formula	system	theory	shortest distance from the molecule's S to the surface's Hf [Å]	shortest distance from the molecule's H to the surface's O [Å]	net Bader charge of the adsorbed molecule [e]
hydroxylated monoclinic HfO2(-111), with 2.3 terminal OH and 2.3 bridging OH per nm²	butanethiol adsorbed, 1.31 nm² cell	r²SCAN+rVV10	2.85	1.86	0.04